Q: What does r2SCAN+U+rVV10 shifted to the HSE06 gap give for LiV2F10·2H2O (P1)?
A: The 589 nm refractive index along an indicatrix axis inclined at 30° to a is 1.65, the index of refraction at 589 nm along a principal axis tilted 22° from b is 1.69 and the n (λ = 589 nm, E at 17° to c) is 1.74.

Q: What does r2SCAN shifted to the HSE06 gap give for CaAgF4 (I4/mcm)?
A: The ordinary index no at 589 nm (E ⊥ c) is 1.64 and the refractive index along the c axis at 589 nm is 1.78.

Task: estimate the r2SCAN+rVV10 shifted to the HSE06 gap result for Rb2NpSnTe4 (P2/m).
Answer: refractive index at 589 nm for light polarized nearly perpendicular to the ab plane 2.85, 589 nm refractive index along an indicatrix axis inclined at 4° to a 3.40 and refractive index nb at 589 nm 3.64

Q: What does r2SCAN shifted to the HSE06 gap give for H6KNaPt (P312)?
A: The ordinary index no at 589 nm (E ⊥ c) is 1.76 and the refractive index along the c axis at 589 nm is 1.77.